First-principles data

We ran r2SCAN+rVV10 on the CF2/monoclinic HfO2(001) adsorption system, bare surface (coverage 0.95 per nm², reacted: split into CF (on Hf and O) and F (on Hf), 1 C-F bond opened) (remark: the surface is metastable, as it has a lower form) and found that its shortest bond from adsorbate C to surface Hf is 2.43 Å, its shortest bond from adsorbate F to surface Hf is 2.12 Å and its shortest bond from adsorbate C to surface O is 1.24 Å.